First-principles data

- (2×1)-reconstructed Si0.5Ge0.5(100) surface with each dimer atom terminated by one hydrogen atom, etch step (*Ge)2(*SiH)Ge• + COF2(g) → (*Ge)2(*SiH)GeF + COF(g) (the dangling bond taking F from COF2), periodic slab with a lateral area of 1.22 nm²: r²SCAN+rVV10 (remark: one random arrangement of the alloy) transition-state shift in the cell's outward dipole moment, referenced to the surface before the step -0.20 e Å, Hirshfeld charge of the reacting Ge in the TS 0.11 e, Hirshfeld charge of the reacting C in the TS 0.22 e, Hirshfeld charge of the reacting F in the TS -0.11 e, change in outward dipole moment per cell after the reaction step and removal of any gaseous product, relative to the surface before the step -0.21 e Å
- hydroxylated monoclinic HfO2(-111), with 2.3 terminal OH and 2.3 bridging OH per nm², band of the bend of OH bonded to two Hf (the 3rd highest in wavenumber of 4 such; one mode per cell) at the reacting site after the step O-H* + RuCp2 → O-Ru(C5H5)* + CpH, 1.3 nm² cell: rev-vdW-DF2 (remark: such values missed their lab check in r2SCAN+rVV10; the product may have lower forms) vibrational frequency in the harmonic approximation 802 1/cm
- MgZn3Se4 (P-43m), Pd on Zn's site, an ordered alloy: DD-RSH-CAM most positive stable charge state 1 e, lowest stable charge state q -1 e
- amorphous InGaO_x (In/Ga = 1/5), O atom (bonded to 2 In and 2 Ga; to 2 In and 1 Ga without the defect; 3.12 Å from the defect) at interstitial H (charge -1; as a hydroxyl; nearest metals Ga at 2.3 Å, Ga at 2.6 Å, In at 2.7 Å, Ga at 2.8 Å and Ga at 3.1 Å): LAK on r²SCAN geometries (remark: such values missed their lab check; a learned potential made the glass; metals trap two of the electrons, and in HSE06 such forms are almost never as stable as charge +1; the sign means little, as η is near 1) NQCC C_Q for ¹⁷O 1.75 MHz
- amorphous InGaO_x (In/Ga = 1/2), O atom (bonded to 3 Ga at 1.84 to 1.98 Å), defect-free, melt-quenched sample 4: r²SCAN with semicore states (remark: such values missed their lab check; a learned potential made the glass) NQCC C_Q for ¹⁷O 5.79 MHz
- pristine Mo(110), band of the rock of CH2 bonded to two Mo and N (mixed with the twist of CH2 bonded to two Mo and N; one mode per cell) at the reacting site after the step NMe2* → MeN=CH2* + H* (earlier: NMe2 is adsorbed alone), lateral cell size 1.1 nm²: rev-vdW-DF2 (remark: such values missed their lab check in r2SCAN+rVV10; the product may have lower forms) vibrational frequency in the harmonic approximation 585 1/cm
- magnesium oxide, Mg-site Re (Re_Mg), total magnetization (μB): 2 for q = +3, 3 for q = +2: DD-r²SCAN triple donor level (+3/+2) above Ev 1.84 eV, triple donor level (+3/+2) below Ec 6.78 eV
- splitting of CH2NH* into CH2* + NH* on the mixed aluminum/ruthenium-terminated RuAl(110) surface: r²SCAN+rVV10//rev-vdW-DF2 (remark: not checked against measurements; the slab's lower magnetic state isn't used) reaction energy for separately adsorbed reactants and products -0.52 eV
- transition state in the aqueous cleavage of the Si-H bond of SiH-H on an edge of a ten-atom cage cut from silicon and capped with H, as on a (100) face (a cluster model of silicon) by F⁻ with NH4⁺, 3 further explicit waters, etchant at 1 mol/L, its parts already together, direct path with no adduct; at this point: Si-F forms, Si-H breaks and H transfer: ωB97M-V/SMD//B3LYP-D4 WBI of the Si–H bond to the leaving group 0.27, net atomic charge of the silicon centre from intrinsic atomic orbitals 0.64 e, leaving H atom charge (IAO) -0.25 e, Si-F WBO (bond being formed) 0.44
- LaF3 bulk phase (P-3c1), etch reaction LaF3(s) + PEt3(g) → LaF3(PEt3)(g): RPBE//r²SCAN+rVV10 (remark: only r2SCAN+rVV10 has a lab check's verdict) energy of the overall reaction per atom removed 1.68 eV
- RhAl (Pm-3m), W migration by the vacancy mechanism, on Rh's site, paired with a vacancy of Rh, rich limits set by the pure elements or spontaneous vacancies, ignoring other compounds: DFT (r2SCAN) (remark: this method missed its lab check; diffusion in real samples may be far faster) Rh-rich activation energy for diffusion via equilibrium vacancies 5.57 eV, Al-rich activation energy for diffusion via equilibrium vacancies 3.79 eV
- the aqueous oxidation of the Si-Ge bond of Si(GeH3)(OH)F-GeH3 (a cluster model of SiGe) by H2O2, 3 further explicit waters, etchant at 1 mol/L, multistep oxidation: ωB97M-V/SMD//B3LYP-D4 (remark: this method missed its lab check; the change with temperature is unreliable; ωB97M-V's barriers for Ge and SiGe are far above those from measured etch rates) Δ‡G at 80 °C (greatest increase from the reactants or any preceding local minimum) 95.2 kJ/mol, log10 k (Eyring, per bond, k in s⁻¹, 80 °C, 1 M etchant) -1.2
- amorphous Al2SiO5, one Ne atom, at one cell's lowest site, centred 2.54 Å from the nearest atom of the undisturbed glass, closest contact Ne to O 2.61 Å: rev-vdW-DF2 on r²SCAN+rVV10 geometries (remark: not checked against measurements; a learned potential made the glass) solution energy E_sol (gas-phase reference, negative = bound) 0.17 eV
- amorphous InGaO_x (In/Ga = 3/1), O atom (bonded to 3 In; 3.34 Å from the defect) at interstitial H (charge -1; as a hydroxyl; nearest metals In at 2.4 Å, In at 2.6 Å, In at 2.8 Å, In at 2.8 Å and In at 3.5 Å): DFT (r2SCAN) (remark: such values missed their lab check; a learned potential made the glass; it may ionize in a larger cell; metals trap two of the electrons, and in HSE06 such forms are almost never as stable as charge +1; includes a lasting rearrangement of the glass) NQCC C_Q for ¹⁷O 5.15 MHz, EFG asymmetry parameter η 0.13
- transition state for formation of Ti(SiCl3)(CH3)Cl2 and HCl from Ti(CH3)Cl3 and SiHCl3 by homogeneous vapor-phase silylation, on the singlet potential energy surface: ωB97X-D3(BJ) absolute value of the imaginary frequency 504 1/cm, Ti–H distance for the extra bond between the two reactants 1.97 Å, Mayer bond index of the additional Ti–H bond joining the two reactants 0.18, Hirshfeld group charge Q of the atoms originating from the first reactant 0.00 e
- gas-phase protolysis ScCp3 + CH3OH → Sc(CH3O)Cp2 + CpH: ωB97X-D3(BJ) ΔrS(298 K, 1 bar) 39.7 J/(mol K), ΔZPE of reaction -5.6 kJ/mol